First-principles data

Compound & Space group & System & Theory & Remark & Result \\
\hline
RbKAs2F8 & C2 & - & DFT-PBEsol & - & volume per atom 18.1 A^3/atom \\
tetragonal ordered Cd$_{0.25}$Hg$_{0.25}$Zn$_{0.5}$S & P$\bar{4}$2m & - & vdW-DF-cx & - & volume per atom 22.8 A^3/atom \\
orthorhombic Cu$_{2}$SnS$_{3}$ & Imm2 & at a pressure of 12 GPa & HSE03 & without LO-TO splitting & highest optical phonon frequency at Γ 421 cm⁻¹ \\
trigonal TlScCdF$_{6}$ & P312 & in the CsScCdF$_{6}$ lattice & r²SCANh & - & calculated electronic band gap 6.22 eV \\